| Crystal | Symmetry | System | Theory | Remark | Result | experiment |
|---|---|---|---|---|---|---|
| LiGa2 | Imma | - | DFT-r2SCAN | - | E<sub>p</sub>,mid/E<sub>p</sub>,max of the three principal plasma energies 0.89; solar absorptivity of a planar surface 38 %; light transmittance τ<sub>v</sub> of a layer of thickness 10 nm under daylight illumination 19 %; −Re(ε)/Im(ε) at a wavelength of 300 nm 1.15; power reflection coefficient at 300 nm 67 %; polarization-dependent reflectance difference (300 nm) 13 points | - |
| RbNiN<sub>2</sub> | P4/mmm, no. 123 | spin-orbit: if heavy | linear response in r2SCAN | - | electron-phonon coupling constant λ 0.17 | - |
| ordered HgAs<sub>1.5</sub>P<sub>0.5</sub>(111) | Pc, no. 7 | - | DFT-r2SCAN | may be polar | surface energy per unit area 0.40 J m-2 | - |
| LiAl<sub>3</sub>B<sub>8</sub> | P6/mmm, no. 191 | - | DFT-r2SCAN | - | V/N 8.6 Å³/atom | - |
| ordered Mg<sub>0.25</sub>Hg<sub>0.75</sub>As<sub>4</sub> | P1, no. 1 | temperature: 600, bands: hse06, carriers: holes, doping: 19 | r2SCAN's bands fitted to HSE06's (with spin-orbit coupling) | - | SOC-included HSE06 gap of the input bands 0.97 eV | - |
| LiAlS<sub>2</sub> | P-4m2, no. 115 | - | DFT-r2SCAN | - | total magnetic moment per atom 0.00 μ_B/atom | - |
| Al<sub>2</sub>TiO<sub>5</sub> | Pnma, no. 62 | - | DFT-r2SCAN | - | modulus of elasticity in shear 74 GPa; Young's modulus of elasticity 190 GPa | Al2TiO5 (Cmcm): Young's modulus 13 GPa |
| Sr3Ca2YAlSn5O18 | P21/m | - | HSEsol | - | density 6.19 g/cm3; E<sub>compound</sub> − E<sub>competing</sub> phases 90 meV per atom | - |
| Ir<sub>2</sub>Te<sub>3</sub> | Pbcn, no. 60 | - | DFT-r2SCAN | - | bulk modulus B<sub>0</sub> 132 GPa | - |
| CsMg<sub>5</sub>ZnAl<sub>5</sub>Te<sub>14</sub> | P1, no. 1 | - | DFT-r2SCAN | - | computed minimum vertical gap between the valence and conduction bands 2.68 eV | - |
| TiTa | P4/nmm, no. 129 | - | DFT-r2SCAN | - | V/N 17.8 Å³/atom | - |
| delafossite CuCoO<sub>2</sub> | R-3m, no. 166 | - | r2SCAN+U | - | density 6.51 g/cm3; E<sub>compound</sub> − E<sub>competing</sub> phases -16 meV per atom | - |